orthorhombic AlB2N3 (Imm2), S incorporated on the N sublattice (4-fold site), 1 in 15
functional: SevenNet-0 (machine-learned potential)
substitution energy: 3.51 eV

monoclinic Ta2VC3 (C2/m), Pb incorporated on the Ta sublattice, 1 in 10
functional: r²SCAN
substitution energy: 8.19 eV

kesterite-type Cu2ZnGeSe4, Al incorporated on the Zn sublattice, 1 in 4
functional: PBEsol
substitution energy: 0.02 eV

tetragonal MgAgSb (I-4m2), Te incorporated on the Sb sublattice, under +1.2% of biaxial strain in the (001) plane, 1 in 8
functional: PBE+D3(BJ)
remark: doubtful: it includes the strain energy of another functional's geometry
substitution energy: 0.06 eV

trigonal Ge2SbAuTe5 (P3m1), Bi incorporated on the Ge sublattice (site 1 of 2), 1 in 8
functional: rVV10
substitution energy: -0.15 eV

tetragonal Al2MnCu (P4/mmm), Ni incorporated on the Cu sublattice, 1 in 8
functional: PBEsol
substitution energy: -0.90 eV

perovskite BaSnO3, Cl incorporated on the O sublattice, 1 in 24
functional: LDA
substitution energy: 3.61 eV

rhombohedral In2PSb (R3m), Pb incorporated on the In sublattice (next to 1 P and 3 Sb), 1 in 14
functional: RPBE
remark: doubtful: it includes the strain energy of another functional's geometry
substitution energy: 1.02 eV

4H-SiC (P63mc), B substituting for C (site 2 of 2), 1 in 16
functional: LDA
remark: doubtful: it includes the strain energy of another functional's geometry
substitution energy: 2.14 eV

rhombohedral PtTe (R-3m), Sb incorporated on the Te sublattice, 1 in 14
functional: rev-vdW-DF2
remark: doubtful
substitution energy: 0.12 eV

hexagonal TaMoSe4 (P-6m2), P incorporated on the Se sublattice (next to 3 Ta), 1 in 16
functional: vdW-DF-C09
remark: doubtful: it includes the strain energy of another functional's geometry
substitution energy: 1.29 eV

tetragonal Na3VO4 (I-42m), Sn incorporated on the vanadium sublattice, 1 in 4
functional: r²SCAN
substitution energy: 7.36 eV

trigonal In2Ga2SSe3 (P3m1), P incorporated on the S sublattice, 1 in 4
functional: r²SCAN
remark: doubtful: it includes the strain energy of another functional's geometry
substitution energy: 1.48 eV

rhombohedral SbI3 (R-3), Zn incorporated on the Sb sublattice, 1 in 8
functional: r²SCAN+D3(BJ)
substitution energy: 0.31 eV

hcp Li (P63/mmc), Cd on a lattice site, 1 in 48
functional: BLYP
substitution energy: -1.04 eV

rhombohedral CdPbSTe (R3m), Bi incorporated on the Pb sublattice, 1 in 7
functional: PET-MAD-S 1.6 (machine-learned potential)
substitution energy: 0.68 eV

tetragonal Pb3S2Se (I4/mmm), Cl incorporated on the S sublattice, 1 in 10
functional: r²SCAN
substitution energy: -0.16 eV

monoclinic In5N2P3 (Cm), Pb incorporated on the In sublattice (site 4 of 5), 1 in 15
functional: PBEsol
substitution energy: 1.15 eV

HfTiO4 (Pmn21), Sc substituting for Ti, 1 in 4
functional: r²SCAN
remark: doubtful: it includes the strain energy of another functional's geometry
substitution energy: 2.24 eV

tetragonal LiFeP (P4/nmm), Sb incorporated on the P sublattice, 1 in 8
functional: LDA
remark: doubtful: it includes the strain energy of another functional's geometry
substitution energy: 1.93 eV

Sb4Se3Te3 (P-1), Pb substituting for Sb (site 1 of 2), 1 in 12
functional: rVV10
substitution energy: -0.33 eV

rhombohedral SnGeSTe (R3m), In incorporated on the Ge sublattice, 1 in 7
functional: PET-OMAD-S (machine-learned potential)
remark: doubtful: it includes the strain energy of another functional's geometry
substitution energy: -0.29 eV

InGaZnO4 (R3m), Ge substituting for Ga, 1 in 4
functional: PBE+D3(BJ)
remark: doubtful: it includes the strain energy of another functional's geometry
substitution energy: 1.75 eV

hexagonal CuInS2 (P63/mmc), Cd incorporated on the Cu sublattice, 1 in 8
functional: PBE
substitution energy: 0.52 eV